Simulation summary

## monoclinic MgWO4
G0W0 with the Bethe-Salpeter equation (from r2SCAN) results
theoretical G0W0+BSE optical gap: 4.33 eV
lowest direct excitonic transition energy from G₀W₀ and the Bethe–Salpeter equation: 4.36 eV
theoretical exciton binding energy included in the optical gap: 1.08 eV
observed: band gap = 4.06 eV (wolframite, direct, optical absorption)